Computed values

wurtzite AlN, Zr_Al-S_N associate, charge +1, spin 1/2, about Cs symmetry, nucleus: Al with 3 N at 1.85 to 1.86 Å and 1 S at 2.20 Å, 3.83 Å from the atom with the most spin by PBEsol on HSE06 geometries => quadrupole coupling eQVzz/h of ²⁷Al 11.1 MHz, net spin on the atom (in its Voronoi cell) 0.019 electrons
subsurface oxygen occupying an interstitial position in Ti(0001), 1.9 oxygen atoms per nm², in the most stable of the sites lying 2.15 to 4.3 Å under the surface by rev-vdW-DF2 (remark: this method missed its lab check on pure metals; magnetic, but relaxed without spin) => absorption energy (O taken from gaseous H2O minus H2, negative if exothermic) -3.63 eV, energy relative to O on the surface 0.04 eV